First-principles data

When a pair of neutral Na and Y atoms in vacuum (lowest-energy state found, zero impact parameter, as a function of c.m. collision energy) is calculated with scalar-relativistic PBE0 (remark: not checked against measurements), the distance of closest approach (at 1000 eV) is 0.4805 Å and the distance of closest approach (at 3000 eV) is 0.3133 Å. We ran scalar-relativistic r²SCAN on a pair of neutral Ne and Ru atoms in vacuum (lowest-energy state found, zero impact parameter, as a function of c.m. collision energy) (remark: not checked against measurements) and found that its distance of closest approach (at 1 eV) is 2.039 Å, its distance of closest approach (at 3 eV) is 1.759 Å, its distance of closest approach (at 10 eV) is 1.448 Å, its distance of closest approach (at 30 eV) is 1.191 Å, its distance of closest approach (at 100 eV) is 0.915 Å and its distance of closest approach (at 300 eV) is 0.683 Å. When a pair of neutral Y and W atoms in vacuum (lowest-energy state found, zero impact parameter, as a function of c.m. collision energy) is calculated with scalar-relativistic MP2 (remark: not checked against measurements), the distance of closest approach (at 300 eV) is 0.937 Å and the distance of closest approach (at 1000 eV) is 0.698 Å. When a pair of neutral O and La atoms in vacuum (lowest-energy state found, zero impact parameter, as a function of c.m. collision energy) is calculated with scalar-relativistic PBE0 (remark: not checked against measurements), the distance of closest approach (at 1 eV) is 1.338 Å, the distance of closest approach (at 3 eV) is 1.307 Å, the distance of closest approach (at 10 eV) is 1.228 Å, the distance of closest approach (at 30 eV) is 1.099 Å, the distance of closest approach (at 100 eV) is 0.909 Å and the distance of closest approach (at 300 eV) is 0.699 Å. When a pair of neutral Ta and Tl atoms in vacuum (lowest-energy state found, zero impact parameter, as a function of c.m. collision energy) is calculated with scalar-relativistic MP2 (remark: not checked against measurements; lacks spin-orbit coupling, which matters here), the distance of closest approach (at 1 eV) is 2.139 Å, the distance of closest approach (at 3 eV) is 2.020 Å, the distance of closest approach (at 10 eV) is 1.814 Å, the distance of closest approach (at 30 eV) is 1.569 Å and the distance of closest approach (at 100 eV) is 1.274 Å. We ran scalar-relativistic CCSD(T) on a pair of neutral V and Y atoms in vacuum (lowest-energy state found, zero impact parameter, as a function of c.m. collision energy) (remark: not checked against measurements) and found that its distance of closest approach (at 10 eV) is 1.501 Å, its distance of closest approach (at 30 eV) is 1.289 Å, its distance of closest approach (at 100 eV) is 1.035 Å, its distance of closest approach (at 300 eV) is 0.806 Å, its distance of closest approach (at 1000 eV) is 0.574 Å and its distance of closest approach (at 3000 eV) is 0.3951 Å. When a pair of neutral Co and Rb atoms in vacuum (lowest-energy state found, zero impact parameter, as a function of c.m. collision energy) is calculated with scalar-relativistic ωB97M-V (remark: not checked against measurements), the distance of closest approach (at 1 eV) is 2.044 Å, the distance of closest approach (at 3 eV) is 1.805 Å, the distance of closest approach (at 10 eV) is 1.521 Å, the distance of closest approach (at 30 eV) is 1.271 Å, the distance of closest approach (at 100 eV) is 1.011 Å and the distance of closest approach (at 300 eV) is 0.801 Å. When a pair of neutral Y and Ba atoms in vacuum (lowest-energy state found, zero impact parameter, as a function of c.m. collision energy) is calculated with scalar-relativistic LDA (remark: not checked against measurements), the distance of closest approach (at 1 eV) is 2.282 Å, the distance of closest approach (at 3 eV) is 2.118 Å, the distance of closest approach (at 10 eV) is 1.865 Å, the distance of closest approach (at 30 eV) is 1.589 Å, the distance of closest approach (at 100 eV) is 1.265 Å and the distance of closest approach (at 300 eV) is 0.972 Å. When a pair of neutral Ar and Pd atoms in vacuum (lowest-energy state found, zero impact parameter, as a function of c.m. collision energy) is calculated with scalar-relativistic ωB97M-V (remark: not checked against measurements), the distance of closest approach (at 1 eV) is 2.015 Å, the distance of closest approach (at 3 eV) is 1.813 Å, the distance of closest approach (at 10 eV) is 1.563 Å, the distance of closest approach (at 30 eV) is 1.312 Å, the distance of closest approach (at 100 eV) is 1.030 Å and the distance of closest approach (at 300 eV) is 0.804 Å. When an isolated pair of neutral Ne and Ta atoms (lowest electronic state found, head-on collision, by centre-of-mass energy) is calculated with scalar-relativistic ωB97M-V (remark: not checked against measurements; lacks spin-orbit coupling, which matters here), the distance of closest approach (at 1 eV) is 2.044 Å, the distance of closest approach (at 3 eV) is 1.756 Å, the distance of closest approach (at 10 eV) is 1.470 Å, the distance of closest approach (at 30 eV) is 1.218 Å, the distance of closest approach (at 100 eV) is 0.940 Å and the distance of closest approach (at 300 eV) is 0.716 Å. When a pair of neutral Na and In atoms in vacuum (lowest-energy state found, zero impact parameter, as a function of c.m. collision energy) is calculated with scalar-relativistic MP2 (remark: not checked against measurements), the distance of closest approach (at 1 eV) is 2.186 Å, the distance of closest approach (at 3 eV) is 1.918 Å, the distance of closest approach (at 10 eV) is 1.560 Å, the distance of closest approach (at 30 eV) is 1.268 Å, the distance of closest approach (at 100 eV) is 0.993 Å and the distance of closest approach (at 300 eV) is 0.742 Å. We ran scalar-relativistic PBE0 on a pair of neutral Mo and Au atoms in vacuum (lowest-energy state found, zero impact parameter, as a function of c.m. collision energy) (remark: not checked against measurements) and found that its distance of closest approach (at 1 eV) is 2.006 Å, its distance of closest approach (at 3 eV) is 1.903 Å, its distance of closest approach (at 10 eV) is 1.711 Å, its distance of closest approach (at 30 eV) is 1.479 Å, its distance of closest approach (at 100 eV) is 1.204 Å and its distance of closest approach (at 300 eV) is 0.969 Å. When a pair of neutral Nb and La atoms in vacuum (lowest-energy state found, zero impact parameter, as a function of c.m. collision energy) is calculated with scalar-relativistic Hartree-Fock (remark: not checked against measurements), the distance of closest approach (at 3000 eV) is 0.511 Å. We ran scalar-relativistic LDA on a pair of neutral Rh and I atoms in vacuum (lowest-energy state found, zero impact parameter, as a function of c.m. collision energy) (remark: not checked against measurements) and found that its distance of closest approach (at 1 eV) is 1.855 Å, its distance of closest approach (at 3 eV) is 1.793 Å, its distance of closest approach (at 10 eV) is 1.655 Å, its distance of closest approach (at 30 eV) is 1.466 Å, its distance of closest approach (at 100 eV) is 1.216 Å and its distance of closest approach (at 300 eV) is 0.970 Å. We ran scalar-relativistic ωB97M-V on an isolated pair of neutral Hf and Os atoms (lowest electronic state found, head-on collision, by centre-of-mass energy) (remark: not checked against measurements) and found that its distance of closest approach (at 300 eV) is 0.976 Å, its distance of closest approach (at 1000 eV) is 0.756 Å and its distance of closest approach (at 3000 eV) is 0.577 Å. We ran scalar-relativistic CCSD(T) on a pair of neutral Pd and Ta atoms in vacuum (lowest-energy state found, zero impact parameter, as a function of c.m. collision energy) (remark: not checked against measurements; lacks spin-orbit coupling, which matters here) and found that its distance of closest approach (at 1 eV) is 1.800 Å, its distance of closest approach (at 3 eV) is 1.728 Å, its distance of closest approach (at 10 eV) is 1.587 Å, its distance of closest approach (at 30 eV) is 1.405 Å and its distance of closest approach (at 100 eV) is 1.169 Å. We ran scalar-relativistic MP2 on a pair of neutral N and Mn atoms in vacuum (lowest-energy state found, zero impact parameter, as a function of c.m. collision energy) (remark: not checked against measurements; far from CCSD(T), as second order isn't enough) and found that its distance of closest approach (at 1 eV) is 1.218 Å, its distance of closest approach (at 3 eV) is 1.168 Å and its distance of closest approach (at 10 eV) is 1.056 Å. When a free pair of neutral yttrium atoms (lowest-energy state found, zero impact parameter, as a function of c.m. collision energy) is calculated with scalar-relativistic Hartree-Fock (remark: not checked against measurements), the distance of closest approach (at 1 eV) is 2.433 Å, the distance of closest approach (at 3 eV) is 2.156 Å, the distance of closest approach (at 10 eV) is 1.815 Å, the distance of closest approach (at 30 eV) is 1.509 Å, the distance of closest approach (at 100 eV) is 1.190 Å and the distance of closest approach (at 300 eV) is 0.914 Å. We ran scalar-relativistic ωB97M-V on an isolated pair of neutral Pd and Pt atoms (lowest electronic state found, head-on collision, by centre-of-mass energy) (remark: not checked against measurements; lacks spin-orbit coupling, which matters here) and found that its distance of closest approach (at 1 eV) is 1.966 Å, its distance of closest approach (at 3 eV) is 1.866 Å, its distance of closest approach (at 10 eV) is 1.689 Å, its distance of closest approach (at 30 eV) is 1.475 Å and its distance of closest approach (at 100 eV) is 1.213 Å. When a pair of neutral Cl and Hg atoms in vacuum (lowest-energy state found, zero impact parameter, as a function of c.m. collision energy) is calculated with scalar-relativistic MP2 (remark: not checked against measurements), the distance of closest approach (at 1 eV) is 1.925 Å, the distance of closest approach (at 3 eV) is 1.808 Å, the distance of closest approach (at 10 eV) is 1.606 Å, the distance of closest approach (at 30 eV) is 1.371 Å, the distance of closest approach (at 100 eV) is 1.091 Å and the distance of closest approach (at 300 eV) is 0.852 Å. When a pair of neutral Mg and In atoms in vacuum (lowest-energy state found, zero impact parameter, as a function of c.m. collision energy) is calculated with scalar-relativistic CCSD(T) (remark: not checked against measurements), the distance of closest approach (at 1000 eV) is 0.520 Å and the distance of closest approach (at 3000 eV) is 0.3499 Å. When a pair of neutral Li and Zr atoms in vacuum (lowest-energy state found, zero impact parameter, as a function of c.m. collision energy) is calculated with scalar-relativistic r²SCAN (remark: not checked against measurements), the distance of closest approach (at 1000 eV) is 0.3106 Å and the distance of closest approach (at 3000 eV) is 0.1783 Å. We ran scalar-relativistic Hartree-Fock on a pair of neutral H and Sr atoms in vacuum (lowest-energy state found, zero impact parameter, as a function of c.m. collision energy) (remark: not checked against measurements) and found that its distance of closest approach (at 1 eV) is 1.514 Å, its distance of closest approach (at 3 eV) is 1.359 Å, its distance of closest approach (at 10 eV) is 1.074 Å, its distance of closest approach (at 30 eV) is 0.782 Å, its distance of closest approach (at 100 eV) is 0.519 Å and its distance of closest approach (at 300 eV) is 0.3211 Å. We ran scalar-relativistic Hartree-Fock on an isolated pair of neutral Mg and Sc atoms (lowest electronic state found, head-on collision, by centre-of-mass energy) (remark: not checked against measurements) and found that its distance of closest approach (at 1000 eV) is 0.4198 Å and its distance of closest approach (at 3000 eV) is 0.2598 Å.